First-principles data

r²SCAN predicts that PdPt4Fe (space group P4/mmm, #123) (FM configuration) has a net spin moment of 0.8 μB per atom.
GGA-PBEsol gives ZnPr2Si (space group P4/mmm, #123) a net spin moment of 1.1 μB per atom.
HISS predicts that CeAs5 (space group P21/m) (at 3 GPa) has a net spin moment of 0.2 μB per atom.
GGA-PBEsol gives cubic Rh2CuO4 a net spin moment of 0.1 μB per atom.
MS-B86bl predicts that BiNiPd6 (space group P4/mmm, #123) (-2% axial strain in the [001] direction) has a net spin moment of 0.2 μB per atom.
MS1 predicts that FeCo4Ni4 (space group I4/mmm) has a net spin moment of 1.4 μB per atom.
In experiments on Mn3Ga (Ni3Sn type (D0_19), P63/mmc) at ambient pressure, the saturation moment per atom is 0.015 μB (0 K, from saturation magnetization). BEEF-vdW gives D019 Mn3Ga (space group P63/mmc) (at 4 GPa) (remark: not the ground state) a net spin moment of 2.2 μB per atom.
GGA-PBEsol predicts that PtRhMn4 (space group F-43m, #216) (remark: not the ground state) has a net spin moment of 0.7 μB per atom.